When LiNbO2 (P63/mmc) is calculated with r2SCAN+rVV10 with independent particles and HSE06's gap, where absorption reaches 1 per μm, the absorption onset (α = 1 μm⁻¹) is 2.41 eV.
When a (0 0 1) slab of Pt₄Si₃Zn (Pm) is calculated with r2SCAN, the specific surface energy is 1.52 J m⁻².
We ran r2SCAN on FeInO₆Sn₂ (R3) and found that its volume per atom is 12.5 A^3/atom.
When BaS₈ (C2) is calculated with r2SCAN, the net magnetic moment μ is 0.00 Bohr magnetons per atom.